Calculated properties

According to PBEsol, NiZnC6N6 (Fm-3m) has a hole mass (harmonic mean over directions) of 1.251 m_e.